Compound & Symmetry & Case & Theory & Remark & Result \\
\hline
Si(100)-(2×1), with one H on each dimer atom & - & band of the Mo-Cl stretch of Cl bonded to Mo (mixed with the skeletal bend at Mo bonded to Cl, two O and Si; one mode per cell) at the reacting site after the step Si-H* + MoO2Cl2 → Si-MoO2Cl* + HCl, 1.2 nm² cell & r2SCAN+rVV10 & the product may have lower forms & harmonic vibrational frequency 437 1/cm; harmonic wavenumber with deuterium substituted for hydrogen 437 1/cm \\
baddeleyite-type HfO$_2$ & - & Al at the Hf position neighboring N at the O position, charge +3, at a 3-fold site of O, C1 symmetry, local vibrational mode: the highest of 2, mainly a stretch of O-N & RPBE at r2SCAN's lattice & its lab check passed, but had no case like this & harmonic frequency 1209 1/cm \\
HfZrO4 & Pc & Ti on Hf's site next to interstitial H, polar orthorhombic phase, Hf and Zr in alternate (001) planes, charge +1, C1 symmetry, local vibrational mode: the highest of 2, mainly a stretch of O-H & PBEsol at r2SCAN's lattice & - & harmonic frequency 3437 1/cm \\
amorphous SiO$_2$ surface with 4.1 OH groups per nm² & - & band of the C-H stretch of CH bonded to two C (5 modes per cell) at the reacting site after the step O-H* + SiPh(OMe)3 → O-SiPh(OMe)2* + MeOH, cell area 1.5 nm² & rev-vdW-DF2 & such values missed their lab check in r2SCAN+rVV10; one small patch, and a learned potential made the glass; the product may have lower forms & ω$_{harm}$ (intensity-weighted mean) 3075 1/cm \\